Computed values

According to PBEsol on HSE06 geometries, a defect pair of a scandium dopant on a hafnium site and a lanthanum dopant on a hafnium site in monoclinic HfO2 [P21/c, #14] (charge -1, spin 1/2, about C1 symmetry, nucleus: O with 3 Hf at 2.04 to 2.13 Å, 4.88 Å from the atom with the most spin) (remark: this charge is never the stable one) has a ¹⁷O A_iso of -2.30 MHz, a ¹⁷O anisotropic HFCC A_aniso (A∥ = A_iso + 2A_aniso) of -4.15 MHz, a ¹⁷O quadrupolar coupling constant C_Q of 0.52 MHz and an atomic spin population (Voronoi partitioning) of 0.025 electrons.

According to hybrid DFT (HSE06), Cl on O's site next to Ta on Zr's site in monoclinic ZrO2 [P21/c] (charge -1, spin 1/2, on the O site with 3 Zr at a mean 2.09 Å, about C1 symmetry, nucleus: O with 2 Zr at 2.06 to 2.13 Å and 1 Ta at 2.09 Å, 2.09 Å from the atom with the most spin) (remark: this charge is never the stable one) has a ¹⁷O A_iso of 2.69 MHz, a ¹⁷O anisotropic HFCC A_aniso (A∥ = A_iso + 2A_aniso) of -2.67 MHz, an atomic spin population (Voronoi partitioning) of 0.025 electrons and an atomic p spin population ρ_p (PAW sphere) of -0.001 electrons.

At the r2SCAN on HSE06 geometries level, a defect pair of a zirconium dopant on an aluminum site and a hafnium dopant on an aluminum site in α-Al2O3 [R-3c, #167] (charge +1, spin 1/2, about C3 symmetry, nucleus: O with 2 Al at 1.86 to 1.87 Å, 1 Hf at 2.13 Å and 1 Zr at 2.18 Å, 2.18 Å from the atom with the most spin, mean of 3 alike) (remark: in a test radical the isotropic part was over 25% off the all-electron value) shows a ¹⁷O A_iso of -12.9 MHz and a ¹⁷O anisotropic HFCC A_aniso (A∥ = A_iso + 2A_aniso) of -5.54 MHz.